SrZnAl (Cmce) was studied in r2SCAN, where its mean Bader basin volume (Sr) equals 20.6 Å³, its mean Bader basin volume (Zn) equals 28.7 Å³ and its mean Bader basin volume (Al) equals 29.0 Å³.
La₃Si₂O₈Cl (C2/c) was studied in r2SCAN, where its mean Bader basin volume (La) equals 18.3 Å³, its mean Bader basin volume (Si) equals 2.8 Å³, its mean Bader basin volume (O) equals 14.7 Å³ and its mean Bader basin volume (Cl) equals 30.1 Å³.
LaMg₃As₃ (P6₃/mmc) was studied in r²SCAN+rVV10, where its mean Bader basin volume (La) equals 22.6 Å³, its mean Bader basin volume (Mg) equals 7.2 Å³ and its mean Bader basin volume (As) equals 44.2 Å³.
LaAg₂SnGe (I4mm) was studied in r2SCAN, where its mean Bader basin volume (La) equals 24.0 Å³, its mean Bader basin volume (Ag) equals 21.0 Å³, its mean Bader basin volume (Sn) equals 26.0 Å³ and its mean Bader basin volume (Ge) equals 21.8 Å³.
Ti₄AlSn (C2/m) was studied in r2SCAN, where its mean Bader basin volume (Ti) equals 14.5 Å³, its mean Bader basin volume (Al) equals 21.0 Å³ and its mean Bader basin volume (Sn) equals 25.6 Å³.
YbMnO3 (P63cm) was studied in r²SCAN+U, where its mean Bader basin volume (Yb) equals 11.8 Å³, its mean Bader basin volume (Mn) equals 9.2 Å³ and its mean Bader basin volume (O) equals 13.1 Å³.
Sr₂Pd₆GaP (R-3m) was studied in r2SCAN, where its mean Bader basin volume (Sr) equals 19.9 Å³, its mean Bader basin volume (Pd) equals 22.3 Å³, its mean Bader basin volume (Ga) equals 15.1 Å³ and its mean Bader basin volume (P) equals 14.8 Å³.
Within r2SCAN, Mg₁₃Mn (C2/m) is found to have a mean Bader basin volume (Mg) of 16.6 Å³ and a mean Bader basin volume (Mn) of 81.4 Å³.
Sc₃Co₂Ge₇ (Cmmm) was studied in r2SCAN, where its mean Bader basin volume (Sc) equals 11.7 Å³, its mean Bader basin volume (Co) equals 14.0 Å³ and its mean Bader basin volume (Ge) equals 19.6 Å³.
Within r2SCAN, CaFeIrC₂ (Cm) is found to have a mean Bader basin volume (Ca) of 13.4 Å³, a mean Bader basin volume (Fe) of 10.4 Å³, a mean Bader basin volume (Ir) of 17.4 Å³ and a mean Bader basin volume (C) of 13.1 Å³.
Ba2Sr4Bi3O2 (I4/mmm) was studied in r²SCAN+rVV10, where its mean Bader basin volume (Ba) equals 30.7 Å³, its mean Bader basin volume (Sr) equals 20.1 Å³, its mean Bader basin volume (Bi) equals 58.4 Å³ and its mean Bader basin volume (O) equals 19.5 Å³.
MgRh₃In₂ (P4/mmm) was studied in r2SCAN, where its mean Bader basin volume (Mg) equals 5.3 Å³, its mean Bader basin volume (Rh) equals 20.1 Å³ and its mean Bader basin volume (In) equals 14.8 Å³.
Within r2SCAN, BaAg₆Sn₄ (P-6m2) is found to have a mean Bader basin volume (Ba) of 28.1 Å³, a mean Bader basin volume (Ag) of 21.5 Å³ and a mean Bader basin volume (Sn) of 24.5 Å³.
YGe₂ (Cmcm) was studied in r2SCAN, where its mean Bader basin volume (Y) equals 15.7 Å³ and its mean Bader basin volume (Ge) equals 24.4 Å³.
RbLiAmO₃ (Cmcm) was studied in r2SCAN, where its mean Bader basin volume (Rb) equals 25.7 Å³, its mean Bader basin volume (Li) equals 2.8 Å³, its mean Bader basin volume (Am) equals 16.7 Å³ and its mean Bader basin volume (O) equals 16.8 Å³.
NaVCl₄ (C2/c) was studied in r²SCAN+U+rVV10, where its mean Bader basin volume (Na) equals 8.9 Å³, its mean Bader basin volume (V) equals 9.4 Å³ and its mean Bader basin volume (Cl) equals 30.8 Å³.
La₆Au₂CO (P2₁/c) was studied in r2SCAN, where its mean Bader basin volume (La) equals 25.2 Å³, its mean Bader basin volume (Au) equals 39.0 Å³, its mean Bader basin volume (C) equals 18.2 Å³ and its mean Bader basin volume (O) equals 14.5 Å³.
Er₂Ni₂Ga (Immm) was studied in r2SCAN, where its mean Bader basin volume (Er) equals 16.3 Å³, its mean Bader basin volume (Ni) equals 17.9 Å³ and its mean Bader basin volume (Ga) equals 20.0 Å³.
Within r2SCAN, La3Th2UN6 (C2/m) is found to have a mean Bader basin volume (La) of 21.6 Å³, a mean Bader basin volume (Th) of 19.8 Å³, a mean Bader basin volume (U) of 16.5 Å³ and a mean Bader basin volume (N) of 14.4 Å³.
Within r2SCAN, Sc₄Mn₂Zn₃C₃ (C2/c) is found to have a mean Bader basin volume (Sc) of 10.7 Å³, a mean Bader basin volume (Mn) of 11.9 Å³, a mean Bader basin volume (Zn) of 22.2 Å³ and a mean Bader basin volume (C) of 14.2 Å³.
CuOF2 (C2/m) was studied in r²SCAN+rVV10, where its mean Bader basin volume (Cu) equals 9.7 Å³, its mean Bader basin volume (O) equals 14.1 Å³ and its mean Bader basin volume (F) equals 13.0 Å³.
Sr₄GaTaO₈ (Cmmm) was studied in r2SCAN, where its mean Bader basin volume (Sr) equals 16.6 Å³, its mean Bader basin volume (Ga) equals 6.8 Å³, its mean Bader basin volume (Ta) equals 8.6 Å³ and its mean Bader basin volume (O) equals 14.2 Å³.
Within r²SCAN+rVV10, C₂₀H₁₂CuN₂O₄ (C2/c) is found to have a mean Bader basin volume (N) of 12.3 Å³, a mean Bader basin volume (H) of 6.0 Å³, a mean Bader basin volume (Cu) of 11.0 Å³, a mean Bader basin volume (C) of 10.1 Å³ and a mean Bader basin volume (O) of 16.8 Å³.
Ag2FeF5 (Immm) was studied in r²SCAN+U, where its mean Bader basin volume (Ag) equals 18.7 Å³, its mean Bader basin volume (Fe) equals 7.1 Å³ and its mean Bader basin volume (F) equals 13.1 Å³.